{"formula": "BiGaO3", "sg": "R3c", "xc": "DFT (r2SCAN)", "crystallographic density Dx [g/cm³]": 8.95, "signed distance to the hull of all other phases (positive above) [meV per atom]": 51, "atomisation energy per atom [eV/atom]": 4.38}
{"formula": "mercury cobalt iodide (Hg₄CoI₁₀)", "sg": "I4̄, No. 82", "xc": "r2SCAN+U", "crystallographic density Dx [g/cm³]": 3.78, "signed distance to the hull of all other phases (positive above) [meV per atom]": 19}
{"formula": "cesium manganese oxide (Cs₂MnO₃)", "sg": "Cmcm, No. 63", "xc": "r2SCAN+U", "crystallographic density Dx [g/cm³]": 5.32, "signed distance to the hull of all other phases (positive above) [meV per atom]": 66}
{"formula": "AuPTe", "sg": "P2₁, No. 4", "xc": "r2SCAN+rVV10", "crystallographic density Dx [g/cm³]": 7.84, "signed distance to the hull of all other phases (positive above) [meV per atom]": 150, "atomisation energy per atom [eV/atom]": 3.24}
{"formula": "titanium indium boride (Ti₇In₂B₁₀)", "sg": "P6̄m2, No. 187", "xc": "DFT (PBE)", "crystallographic density Dx [g/cm³]": 5.40, "signed distance to the hull of all other phases (positive above) [meV per atom]": 4, "atomisation energy per atom [eV/atom]": 6.37, "N(EF) [per eV per atom]": 0.25}
{"formula": "V5B2Sb", "sg": "I4/mcm", "xc": "DFT (r2SCAN)", "crystallographic density Dx [g/cm³]": 6.72, "signed distance to the hull of all other phases (positive above) [meV per atom]": 90, "atomisation energy per atom [eV/atom]": 5.29, "N(EF) [per eV per atom]": 0.48}
{"formula": "NiAlBO4", "sg": "Pnma", "xc": "r2SCAN+U", "crystallographic density Dx [g/cm³]": 4.43, "signed distance to the hull of all other phases (positive above) [meV per atom]": -3}
{"formula": "manganese nickel palladium arsenide (Mn₂NiPdAs₂)", "sg": "P4/nmm, No. 129", "xc": "DFT (r2SCAN)", "crystallographic density Dx [g/cm³]": 7.70, "atomisation energy per atom [eV/atom]": 3.89, "N(EF) [per eV per atom]": 0.322}
{"formula": "barium strontium niobium oxide (Ba₂SrNb₂O₈)", "sg": "C2/m, No. 12", "xc": "DFT (r2SCAN)", "crystallographic density Dx [g/cm³]": 5.17, "atomisation energy per atom [eV/atom]": 6.34}
{"formula": "intermetallic Rb₃Sr₂Pd₁₀Tl₅", "sg": "C2/m, No. 12", "xc": "DFT (r2SCAN)", "crystallographic density Dx [g/cm³]": 7.75, "signed distance to the hull of all other phases (positive above) [meV per atom]": 40, "atomisation energy per atom [eV/atom]": 3.17, "N(EF) [per eV per atom]": 0.37}
{"formula": "RuOCl₂", "sg": "Immm, No. 71", "xc": "DFT (PBE)", "crystallographic density Dx [g/cm³]": 3.55, "signed distance to the hull of all other phases (positive above) [meV per atom]": -64, "atomisation energy per atom [eV/atom]": 3.97, "N(EF) [per eV per atom]": 0.25}
{"formula": "intermetallic SmRh₆Be₂In", "sg": "Fm3̄m, No. 225", "xc": "DFT (r2SCAN)", "crystallographic density Dx [g/cm³]": 10.05, "signed distance to the hull of all other phases (positive above) [meV per atom]": 244, "N(EF) [per eV per atom]": 0.84}
{"formula": "CeRuGa", "sg": "C2/m", "xc": "DFT (r2SCAN)", "crystallographic density Dx [g/cm³]": 8.53, "atomisation energy per atom [eV/atom]": 5.07, "N(EF) [per eV per atom]": 0.61}
{"formula": "lithium ruthenium oxide (Li₃RuO₄)", "sg": "P2/c, No. 13", "xc": "DFT (r2SCAN)", "crystallographic density Dx [g/cm³]": 4.35, "atomisation energy per atom [eV/atom]": 4.61}
{"formula": "molybdenum phosphide (MoP₄)", "sg": "C2/c, No. 15", "xc": "r2SCAN+rVV10", "crystallographic density Dx [g/cm³]": 4.51, "signed distance to the hull of all other phases (positive above) [meV per atom]": -60, "atomisation energy per atom [eV/atom]": 4.45, "N(EF) [per eV per atom]": 0.06}
{"formula": "lithium cadmium iron fluoride (LiCdFeF₆)", "sg": "P3̄1c, No. 163", "xc": "r2SCAN+U", "crystallographic density Dx [g/cm³]": 4.43, "signed distance to the hull of all other phases (positive above) [meV per atom]": -7}
{"formula": "Cu2WO4", "sg": "I41/amd", "xc": "DFT (PBE)", "crystallographic density Dx [g/cm³]": 5.49, "signed distance to the hull of all other phases (positive above) [meV per atom]": 66, "atomisation energy per atom [eV/atom]": 5.33}
{"formula": "RbP2N3S", "sg": "C2/m", "xc": "r2SCAN+rVV10", "crystallographic density Dx [g/cm³]": 3.03, "signed distance to the hull of all other phases (positive above) [meV per atom]": 2, "atomisation energy per atom [eV/atom]": 4.42}
{"formula": "LiGe₃SbTe₅", "sg": "R3m, No. 160", "xc": "r2SCAN+rVV10", "crystallographic density Dx [g/cm³]": 5.98, "signed distance to the hull of all other phases (positive above) [meV per atom]": 33, "atomisation energy per atom [eV/atom]": 3.13}
{"formula": "yttrium hafnium niobium oxide (YHfNbO₆)", "sg": "Pc, No. 7", "xc": "DFT (r2SCAN)", "crystallographic density Dx [g/cm³]": 6.93, "atomisation energy per atom [eV/atom]": 7.29}
{"formula": "intermetallic YAgSn", "sg": "P6₃mc, No. 186", "xc": "DFT (r2SCAN)", "crystallographic density Dx [g/cm³]": 7.34, "signed distance to the hull of all other phases (positive above) [meV per atom]": -83, "atomisation energy per atom [eV/atom]": 4.08, "N(EF) [per eV per atom]": 0.13}
{"formula": "calcium yttrium telluride (CaY₂Te₄)", "sg": "P3̄m1, No. 164", "case": "non-spin-polarized", "xc": "r2SCAN+rVV10", "crystallographic density Dx [g/cm³]": 5.08, "atomisation energy per atom [eV/atom]": 4.69}
{"formula": "lutetium tantalum osmium silicide (LuTaOs₂Si)", "sg": "P4/mbm, No. 127", "xc": "DFT (PBE)", "crystallographic density Dx [g/cm³]": 15.05, "signed distance to the hull of all other phases (positive above) [meV per atom]": 211, "atomisation energy per atom [eV/atom]": 7.06, "N(EF) [per eV per atom]": 0.49}
{"formula": "cesium manganese nitride (CsMnN)", "sg": "P4/nmm, No. 129", "xc": "DFT (r2SCAN)", "crystallographic density Dx [g/cm³]": 4.30, "signed distance to the hull of all other phases (positive above) [meV per atom]": 77, "atomisation energy per atom [eV/atom]": 3.21, "N(EF) [per eV per atom]": 0.69}
{"formula": "Cr₄Cu₂Te₃Se₃", "sg": "P31m, No. 157", "xc": "r2SCAN+rVV10", "crystallographic density Dx [g/cm³]": 6.62, "signed distance to the hull of all other phases (positive above) [meV per atom]": 144, "atomisation energy per atom [eV/atom]": 3.64, "N(EF) [per eV per atom]": 0.32}
{"formula": "intermetallic LaGdNiAu", "sg": "Amm2, No. 38", "xc": "DFT (r2SCAN)", "crystallographic density Dx [g/cm³]": 9.55, "signed distance to the hull of all other phases (positive above) [meV per atom]": 53, "atomisation energy per atom [eV/atom]": 4.56, "N(EF) [per eV per atom]": 0.69}
{"formula": "CaMgGe2O6", "sg": "C2/c", "xc": "DFT (r2SCAN)", "crystallographic density Dx [g/cm³]": 4.28, "signed distance to the hull of all other phases (positive above) [meV per atom]": -18, "atomisation energy per atom [eV/atom]": 5.32}
{"formula": "yttrium hafnium oxide (Y₂Hf₅O₁₃)", "sg": "P1, No. 1", "xc": "DFT (PBE)", "crystallographic density Dx [g/cm³]": 8.73, "signed distance to the hull of all other phases (positive above) [meV per atom]": 29, "atomisation energy per atom [eV/atom]": 7.53}
{"formula": "LuBiTa2O8", "sg": "I-4", "xc": "DFT (r2SCAN)", "crystallographic density Dx [g/cm³]": 9.59, "signed distance to the hull of all other phases (positive above) [meV per atom]": 50, "atomisation energy per atom [eV/atom]": 6.70}
{"formula": "cobalt chromium selenide (CoCr₂Se₄)", "sg": "C2/m, No. 12", "xc": "DFT (r2SCAN)", "crystallographic density Dx [g/cm³]": 5.98, "signed distance to the hull of all other phases (positive above) [meV per atom]": 5, "atomisation energy per atom [eV/atom]": 3.79}
{"formula": "intermetallic Sc₂TiRh₄Be", "sg": "P4/mmm, No. 123", "case": "non-spin-polarized", "xc": "DFT (r2SCAN)", "crystallographic density Dx [g/cm³]": 7.92, "atomisation energy per atom [eV/atom]": 5.64, "N(EF) [per eV per atom]": 0.27}
{"formula": "ScZrCuZn", "sg": "F-43m", "xc": "DFT (PBE)", "crystallographic density Dx [g/cm³]": 6.08, "signed distance to the hull of all other phases (positive above) [meV per atom]": 55, "atomisation energy per atom [eV/atom]": 3.97, "N(EF) [per eV per atom]": 0.89}